Computed values

We ran HSE06 on a neutral V$_\text{Ir}$ center (next to 1 Fe, 7 Ir and 4 Ru) in orthorhombic RuFeIr$_4$ [Pmmm, orthorhombic] (36-atom host supercell, chemical potentials taken from the elemental phases) (remark: doubtful: it includes the strain energy of another functional's geometry) and found that its defect formation enthalpy ΔH$_f$ is 2.41 eV.

We ran r²SCAN on monoclinic Zn$_6$Sb$_3$AsO$_{12}$ [Pc, monoclinic] and found that its speed of sound (shear waves, polycrystal) is 1.900 km/s and its θ$_D$ from elastic constants is 248.7 K.

We ran r2SCAN+D3(BJ)-ATM on a (111)-oriented cubic Pd$_6$Zn$_2$B surface [Fm$\bar{3}$m, cubic] (film thickness 13.7 Å) (remark: doubtful) and found that its work function Φ is 4.73 eV.

When a (110) thin film of Pd$_2$Au$_8$Ag (around 8 Å in thickness, indices relative to the ordered structure's axes, outermost Au exchanged for Ni) is calculated with r²SCAN, the electronic density of states near the Fermi level (within about 0.2 eV) is 0.382 states/eV per atom, the degree of spin polarisation around E$_F$ is -21.25 % and the max. atomic spin moment m$_s$ is 1.023 μB.

When trigonal RbAu$_3$Se$_2$ [P$\bar{3}$m1, trigonal] is calculated with HSE06, the compression modulus is 9 GPa.

When hexagonal CaNbB$_4$ [P6/mmm, hexagonal] is calculated with r²SCAN, the cell volume per atom is 10.4 A^3/atom.

When tetragonal Ta$_4$Ru [I4/m, tetragonal] is calculated with PET-MAD-S 1.6 (machine-learned potential), the frequency of the lowest Γ-point optical mode (negative values denote imaginary frequencies) is 115.3 cm-1.

When a Ga$_\text{Al}$ center (site 1 of 2) in tetragonal CuAl$_3$ [I4/mmm, tetragonal] (1 of 24 replaced) is calculated with r²SCAN, the electronic density of states near the Fermi level (within about 0.4 eV) is 0.350 states/eV per atom.

When a (110)-oriented tetragonal Nb$_5$Mo$_3$ surface [P4/mmm, tetragonal] (film thickness 6.8 Å) is calculated with HSE06, the theoretical energy gap is 0.00 eV.

When the (10-10) surface of NiAs-type CoS [P63/mmc] (11.4 Å film) is calculated with MS-PBEl, the theoretical energy gap is 0.00 eV.

We ran r²SCAN on orthorhombic Ti$_2$TaMoCo$_{12}$ [Fmm2, orthorhombic] (remark: doubtful) and found that its magnetization M is 0.87 μB per atom.

We ran HSE06 on Al substituting for Si (site 1 of 4) in WMoSi4C6 [P3m1] (1 in 16) and found that its electronic density of states near the Fermi level (within about 0.4 eV) is 0.196 states/eV per atom.

We ran optPBE-vdW on a (110)-oriented tetragonal PtPd$_4$Cu$_4$ surface [I4/mmm, tetragonal] (film thickness 11.4 Å) and found that its electronic density of states near the Fermi level (within about 0.2 eV) is 0.835 states/eV per atom.

When an Au$_\text{Pb}$ center in orthorhombic PbZrO$_3$ (lead zirconate) [Imma, orthorhombic] (1 of 8 replaced) is calculated with AM05 (remark: doubtful: the moment doesn't fit the electron count, so bands are partly filled on this k-mesh), the net spin magnetisation per cell is 0.764 μB and the max. atomic spin moment m$_s$ is 0.202 μB.

We ran HSE06 on Al substituting for Ta in TaTe4 [C2/c] (1 in 6) (remark: doubtful: it includes the strain energy of another functional's geometry) and found that its energy of substitution is 1.39 eV.

When rhombohedral CdHgZn$_3$Te$_5$ [R3m, rhombohedral] is calculated with PET-OMat-S (machine-learned potential), the elastic stiffness constant C$_{44}$ is 15.31 GPa, the Voigt-Reuss-Hill Poisson ratio ν$_{VRH}$ is 0.303, the longitudinal sound velocity v$_l$ (polycrystalline) is 3.208 km/s, the speed of sound (shear waves, polycrystal) is 1.707 km/s and the θ$_D$ from elastic constants is 178.3 K.

When a neutral B-on-N antisite in SrRh2B2N [I4/mmm] (30-atom cell) is calculated with r2SCAN+SOC, the electronic density of states near the Fermi level (within about 0.4 eV) is 0.304 states/eV per atom.

We ran r²SCAN on a (110)-oriented cubic MgNi$_2$Al surface [Fm$\bar{3}$m, cubic] (film thickness 10.3 Å) and found that its ⟨d$_{NN}$⟩ is 2.485 Å, its distance between the top and bottom atomic planes of the slab is 8.870 Å and its minimum interatomic distance is 2.418 Å.

We ran GGA-PBEsol on a (100)-oriented tetragonal CdSn$_4$Te$_5$ surface [I4/m, tetragonal] (film thickness 4.9 Å) and found that its ⟨d$_{NN}$⟩ is 2.909 Å, its distance between the top and bottom atomic planes of the slab is 4.124 Å and its minimum interatomic distance is 2.882 Å.

When Sc5In2Al [I4/mmm] is calculated with GGA-PBEsol, the electronic density of states near the Fermi level (within about 0.4 eV) is 1.186 states/eV per atom.

When a neutral V$_\text{Te}$ center in hexagonal Fe$_3$GeTe$_2$ (FGT) [P6$_3$/mmc, hexagonal] (36-site supercell) is calculated with rVV10, the electronic density of states near the Fermi level (within about 0.4 eV) is 0.782 states/eV per atom, the degree of spin polarisation around E$_F$ is -18.79 %, the net spin magnetisation per cell is 38.43 μB and the max. atomic spin moment m$_s$ is 2.550 μB.

We ran HSE06 on a neutral V$_\text{Ge}$ center (site 2 of 5) in monoclinic Sn$_3$Ge$_5$ [Cm, monoclinic] (32-site supercell) and found that its electronic density of states near the Fermi level (within about 0.4 eV) is 0.140 states/eV per atom.

We ran r²SCAN on a neutral Rh vacancy (next to 10 Ni and 2 Rh) in Rh3Ni5 [I-4m2] (32-atom cell, Rh-rich) and found that its defect formation enthalpy ΔH$_f$ is 1.67 eV.

When a neutral Ga$_\text{i}$ center in tetragonal SrPt$_2$GaGe [P4/nmm, tetragonal] (30-atom host supercell, chemical potentials taken from the elemental phases) is calculated with PET-OMat-S (machine-learned potential), the defect formation enthalpy ΔH$_f$ is 1.40 eV.